Simulation summary

Compound; Symmetry; Theory; DOS near EF (about ±0.2 eV) [states/eV per atom]; Spin polarisation near the Fermi level [%]; max. atomic spin moment ms [μB]
Mn6GaBi; P-6m2; DFT (LDA); 1.250; 60.27; 1.384